Calculated properties

Formula, Space group, Case, Functional, Remark, Result, measured
HfSSe, -, "sheet, +1.6% biaxial strain in its plane", HSE06@PBE, -, "calculated direct gap Eg,dir 2.654 eV", -
orthorhombic ordered W0.5Mo0.5Si2, Cmme, -, r²SCAN, -, E_form -0.4 eV per atom, -
orthorhombic TiZnO3, Imma, -, PBE, doubtful, CBM effective mass 0.85 m₀, -
Ta3Mo3Al2C4, P3m1, -, PET-OMat-S (machine-learned potential), -, atomic volume 13 Å³/atom, -
monoclinic MoTiN2O2, C2/m, (010) plane strained biaxially by -1%, PET-OMat-S (machine-learned potential), -, energy relative to the unstrained structure 2.254 meV atom⁻¹; average in-plane stress (tensile positive) -2.940 GPa, -
rhombohedral ordered Sc0.5In0.5N, R-3m, -, PBE, -, hole effective mass (harmonic mean over directions) 0.420 m₀; Hill shear modulus 100.4 GPa; polycrystalline Young's modulus (Hill) 253.8 GPa; elastic stiffness constant C11 355.8 GPa; elastic stiffness constant C12 103.6 GPa, -
cubic MoC, Fm-3m, -, PBE, -, E_form 0.1 eV per atom, MoC (phase not stated): formation enthalpy = -2 kcal/mol (298 K)
wurtzite AlN, P63mc, -, PBE, -, E_form -1.6 eV per atom, formation enthalpy = -1.648 eV/atom (298.15 K)
B5NP4, Cm, "-3% uniaxial strain along [010], other dimensions held", PBEsol, -, mean distance to the closest neighbouring atom 1.792 Å; shortest P–X distance (X in the first shell) 1.887 Å; d_max from P to its first coordination shell 1.992 Å, -
cubic PbCsBr3, -, P = 0.5 GPa, PBE+D3, -, CBM effective mass 0.19 m₀, -
cubic HfCu3CsSe4, P-43m, -, PBEsol, -, E_form -0.5 eV per atom, -
cubic ErCu2Y, Fm-3m, -, PBEsol, -, atomic volume 20 Å³/atom, -